Within DFT (PBEsol), Ag4In4Se7S (space group R3m) is found to have an enthalpy of formation of -0.3 eV atom⁻¹.